Q: What does r2SCAN meta-GGA give for a (1 1 6) slab of Ac3Os4Ge13 [I-4m2]?
A: The work function is 3.97 eV.

Task: estimate the r2SCAN meta-GGA result for the (0001) surface of Ta2Ga2C [P63/mmc].
Answer: work function 4.41 eV

Task: estimate the r²SCAN+rVV10 result for a (1 0 2) slab of SrRh2Bi2 [P4/nmm].
Answer: work function 3.58 eV

Task: estimate the r²SCAN+rVV10 result for a (1 0 1) slab of Sc5O7 [C2/m].
Answer: work function 2.75 eV

Q: What does DFT (PBEsol) give for the (110) surface of Lu2CuAl [P4/mmm]?
A: The work function is 3.68 eV.

Task: estimate the r2SCAN meta-GGA result for a (10-10) slab of La2RuAl3 [P6_3/mmc].
Answer: work function 2.68 eV

Task: estimate the r2SCAN meta-GGA result for a (10-11) slab of Sc2ZrW2ReOs2 [R-3m].
Answer: work function 3.76 eV

Task: estimate the r2SCAN meta-GGA result for a (0 0 1) slab of CsBaAu3 [Pmmn].
Answer: work function 1.61 eV

Q: What does r2SCAN meta-GGA give for a (0001) slab of Ti7Ga4B8 [P-6m2]?
A: The work function is 4.60 eV.

Q: What does r2SCAN meta-GGA give for a (0 0 1) slab of Cs3C14 [C2/m]?
A: The work function is 2.27 eV.

Task: estimate the r2SCAN meta-GGA result for a (1 4 0) slab of TaNi2Ru [Ama2] (NSP calculation).
Answer: work function 4.64 eV

Task: estimate the r2SCAN meta-GGA result for the (001) surface of Zr2O [I41/amd].
Answer: work function 2.88 eV